Calculated properties

RPBE//rev-vdW-DF2 predicts that AlH(CH$_{3}$)$_{2}$(a) → Al(CH$_{3}$)$_{2}$(a) + H(a) on Al-terminated Al$_{3}$Ta(110) predosed to a coverage of 5.7 I atoms/nm² (1.4 nm² surface supercell) (remark: any barrier to entering the layer is left out) has an energy of the transition state relative to the gas-phase reactant of 0.06 eV.

r2SCAN+rVV10//rev-vdW-DF2 predicts that the loss of one O atom from adsorbed MoO$_{2}$F$_{2}$ to the Mo(110) surface, leaving MoOF$_{2}$* and O*, at an oxygen precoverage of 10.7 atoms per nm² (1.12 nm² surface supercell) (remark: the same calculation in rev-vdW-DF2 missed its lab check on clean surfaces' barriers; the layer has a lower arrangement that the search missed; the barrier may be far too high, as the path may not begin at the reactant's lowest pose; the layer rearranges into a higher form than its reference, and a lower one may exist) has an energy of the transition state relative to the gas-phase reactant of -2.01 eV.

RPBE//rev-vdW-DF2 gives the reaction SiH3Cl* → SiH3* + Cl* on Si-terminated tetragonal MoSi2(112) precovered with 3.6 (Cp) per nm² (1.65 nm² surface supercell) (remark: the barrier may be too high, as the path starts above the reactants' lowest state; the layer rearranges into a higher form than its reference, and a lower one may exist; the search may have missed a lower arrangement of the layer) an energy of the transition state relative to the gas-phase reactant of 2.10 eV.

RPBE//rev-vdW-DF2 predicts that the reaction SiCl2F2* → SiCl2F* + F* on Ru/Si-terminated CsCl-type RuSi(110) precovered with 12.3 F per nm² (0.97 nm² cell) (remark: the layer has a lower arrangement that the search missed; the surface itself rearranges; counts from the reactant's rearranged layer; may include a further rebuilding of the surface; only an estimate, as no saddle converged) has an energy of the transition state relative to the gas-phase reactant of 3.62 eV and an energy of the transition state less that on the clean surface, both relative to the gas of 2.14 eV.